crystal  space group  theory  result
CsMnO2Tl  C2/m, no. 12  DFT-r2SCAN  maximum site-projected spin moment 4.320 μ_B
BaFNSr  R3m, no. 160  HSE06@PBE  computed band gap 2.61 eV